{"compound": "trigonal Ge3SbTe4I", "space_group": "P3m1", "system": "gap: own, wavelength: 589, thickness: 500", "method": "r2SCAN+rVV10 with independent particles and r2SCAN+rVV10's gap, at long wavelengths", "long-wavelength refractive index (IPA)": 6.06, "static birefringence Δn (IPA)": 0.885}
{"compound": "LiPtBi", "space_group": "F-43m", "system": "wavelength: 450, thickness: 10", "method": "r2SCAN meta-GGA", "C*_ab": 30, "flat-surface solar absorptance [%]": 32, "visible light transmittance of a 10 nm thick film [%]": 56, "hyperbolic bandwidth [eV]": 0.00}
{"compound": "orthorhombic BiSrBa2N", "space_group": "Amm2", "method": "r2SCAN+rVV10", "net magnetic moment μ [μB per atom]": 0.00}
{"compound": "HfTaSe", "space_group": "P4/nmm", "method": "r2SCAN+rVV10", "net magnetic moment μ [μB per atom]": 0.00}
{"compound": "InSeI", "space_group": "P3m1", "method": "optB86b-vdW", "formation energy from the elements [eV atom⁻¹]": -0.47}
{"compound": "monoclinic Sn2ScCsO6", "space_group": "P2/m", "method": "r2SCAN+rVV10", "calculated density [g cm⁻³]": 5.09, "cohesive energy E_c [eV atom⁻¹]": 5.25}
{"compound": "Ti2FeC", "space_group": "I4mm", "system": "wavelength: 450, thickness: 10", "method": "DFT (PBE)", "spectral reflectance at 450 nm [%]": 57, "localised surface plasmon Q factor (−ε_1/ε_2) for 450 nm light": 0.09, "CIELAB L*": 82, "CIE a*": 0.00, "b* component in CIE L*a*b* color space": 2, "C*_ab": 2}
{"compound": "rock salt lanthanum monoxide", "space_group": "Fm-3m", "method": "r2SCAN meta-GGA", "formation energy from the elements [eV atom⁻¹]": -3.06}
{"compound": "rhombohedral NbCuO3", "space_group": "R3c", "method": "r2SCAN+rVV10", "calculated density [g cm⁻³]": 6.18, "formation energy with respect to competing phases [meV per atom]": 73, "cohesive energy E_c [eV atom⁻¹]": 6.03}
{"compound": "tetragonal ThBrF", "space_group": "P4/nmm", "method": "the learned potential PET-MAD, at its own relaxed structure and not DFT's", "mean atomic volume of the MLFF-optimized structure [Å^3/atom]": 21.50, "MLFF-predicted E_form after MLFF relaxation [eV atom⁻¹]": -2.352, "ΔE_MLIP vs. competing phases (all phases MLIP-relaxed) [meV per atom]": 378}
{"compound": "cubic Pd3Te4", "space_group": "Pm-3m", "method": "DFT (PBEsol)", "formation energy from the elements [eV atom⁻¹]": -0.16}
{"compound": "orthorhombic IrYC", "space_group": "Pmmm", "method": "r2SCAN+rVV10", "net magnetic moment μ [μB per atom]": 0.00}